unpassivated Si(100) with a p(2×2) asymmetric-dimer structure compared to a-Al2O3 with 7.2 OH sites per square nanometer, initial uptake of PH3 with no inhibitor, precursor at 10 Pa; transition-state theory on optB88-vdW//r2SCAN+rVV10 (no better than guessing on published processes) (remark: r2SCAN+rVV10 missed its lab check on sticking probabilities; first steps on ideal surfaces, not a film's selectivity; one patch of a glass that a learned potential made; the limits are for a further step that takes 1 s or no time; the slab has a lower form; this approach missed its lab check on selectivity; uptake on bare Si may be too low); lower bound on log10 of the ratio of the uptake rate on bare Si to that on Al2O3 at 400 °C 7.5; lower bound on log10 of the ratio of the uptake rate on bare Si to that on Al2O3 at 500 °C 4.8; lower bound on log10 of the ratio of the uptake rate on bare Si to that on Al2O3 at 600 °C 2.7; upper limit at 400 °C of log10(uptake rate on bare Si / uptake rate on Al2O3) 17.3; upper limit at 500 °C of log10(uptake rate on bare Si / uptake rate on Al2O3) 15.9; upper limit at 600 °C of log10(uptake rate on bare Si / uptake rate on Al2O3) 14.4